DFT results

[r2SCAN (VASP, on a learned potential's structure, spin orbit: False)] Si¹⁺→O→Sn jump of Sb (Sn replacing Si⁴⁺) in SiO₂/Si(110) interface structure A (crossing no. 34, θ(Si–O–Si) = 164°) strained by +0.7%: formation energy relative to the atom in crystalline Si = 2.69 eV, energy change in the hop = -1.74 eV
[BEEF-vdW (Quantum ESPRESSO)] O2 on Nb(110), with oxygen at 1/2 ML: O2 dissociation barrier = 0.00 eV, O2 dissociative adsorption energy = -7.97 eV, work function before O2 arrives = 5.16 eV
[r2SCAN (our DFT code, four layers)] +3%-strained iridium (111) surface with adsorbed O atoms: O adsorption energy at 1/4 ML = -2.09 eV, change in work function at 1/4 ML = 0.01 eV
[PET-MAD (a learned potential)] O₂ on monolayer rhenium supported on osmium (0001) at a strain of -3% and an oxygen coverage of 1/2 monolayer: O2 dissociation barrier = 0.00 eV, O2 dissociative adsorption energy = -7.61 eV
[PET-MAD (a learned potential)] chemisorbed O on 1 ML of Re on Os-covered Pt(111): O adsorption energy at 1/4 ML = -4.55 eV, O adsorption energy from 1/4 to 1/2 ML = -4.54 eV, O adsorption energy from 1/2 to 1 ML = -3.91 eV, upright O vibration at 1/4 ML = 514 cm⁻¹
[kinetic Monte Carlo on PET-MAD (a learned potential)] oxygen on a monolayer of Pd on Au(111), after 300 L of O2 at 600 K: oxygen coverage = 0.66 ML
[LDA (VASP, on a learned potential's structure)] a Σ9(114) grain boundary in Mo with O for its tight atom: segregation energy per defect = -1.99 eV, boundary energy = 0.564 J/m²
[PET-MAD (a learned potential, unrelaxed)] Se in a void on the film side of the a-Ti₀.₅₀Si₀.₅₀/Si interface (wide sample 2, site 2, coordinated by 3 Ti and 7 Si): segregation energy from the bulk = 2.31 eV
[OrbMol (a learned potential, on PBE0 structures)] the insertion of In(SiH3) into H3Si-SiH3: insertion barrier = 102.81 kJ/mol, reaction energy = -51.45 kJ/mol, singlet-triplet gap of the attacker = 124.65 kJ/mol
[PET-MAD (a learned potential, unrelaxed)] As for Si in plane 4 (site 4, with 4 Si as neighbours) at a contact of amorphous Ti0.50Si0.50 on Si, sample 14: segregation energy from the bulk = 0.0203 eV
[PET-MAD (a learned potential)] Ru (10-11) GB (2× cell) with V_Ru (loose site) + V_Ru (tight site): segregation energy per defect = 0.0214 eV, boundary energy = 3.16 J/m², excess volume = 0.687 Å
[PET-MAD (a learned potential)] (10-11) GB in Ru with O occupying interstitial sites 2 and 3 and substituting for Ru at the compressed site (4× supercell): segregation energy per defect = -0.841 eV, boundary energy = -0.368 J/m², excess volume = 0.453 Å